* reaction (Cp)* → cyclo[CCHCHCHCH]* + H* on Ir(111) precovered with 3.9 N per nm², 1.03 nm² cell: harmonic transition-state theory on RPBE//rev-vdW-DF2 base-10 logarithm of the forward reaction rate constant in s⁻¹ at 200 °C 4.0, base-10 logarithm of the forward reaction rate constant in s⁻¹ at 300 °C 5.8, base-10 logarithm of the forward reaction rate constant in s⁻¹ at 400 °C 7.1, log10 of the reverse rate constant in s⁻¹ at 300 °C, per site at unit coverages 8.4
* the reaction SiHC(CH3)(NCH3)2* → Me-amd* + SiH* on Ni(111), Me-amd: N,N'-dimethylacetamidinate: harmonic transition-state theory on RPBE//rev-vdW-DF2 base-10 logarithm of the forward reaction rate constant in s⁻¹ at 200 °C 12.6, base-10 logarithm of the forward reaction rate constant in s⁻¹ at 300 °C 12.7, base-10 logarithm of the forward reaction rate constant in s⁻¹ at 400 °C 12.7, log10 of the reverse rate constant in s⁻¹ at 300 °C, per site at unit coverages -3.9